DFT results

| Compound | Space group | System | lab value | Method | Cohesion energy [eV per atom] |
|---|---|---|---|---|---|
| α-Bi2Mg3 | P-3m1 | - | - | r²SCAN | 2.25 |
| alpha-B4Na2O7 | P-1 | structure relaxed at the r²SCAN level | - | diffusion Monte Carlo | 6.09 |
| I3PbTl | Cmcm | - | - | r²SCAN | 2.49 |
| sillenite-type Bi12GeO20 | - | - | - | r²SCAN | 4.03 |
| BaNiF4 | Cmc21 | - | - | r2SCAN+rVV10 | 5.06 |
| FeO4S | Pnma | - | - | r²SCAN | 4.63 |
| BaZnF4 | Cmc21 | - | - | r²SCAN | 4.55 |
| CrBr3 | R-3 | - | cohesive energy 2.94 eV per atom (heats of formation) | r2SCAN+rVV10 | 3.13 |
| AlGeNa | P4/nmm | - | - | r²SCAN | 3.12 |
| cubic Br6Cs2Sn | - | - | - | r²SCAN | 2.85 |
| antifluorite GeMg2 | - | structure relaxed at the r²SCAN level | - | AFQMC | 2.74 |
| Cr2GaC | P63/mmc | - | - | r²SCAN | 4.46 |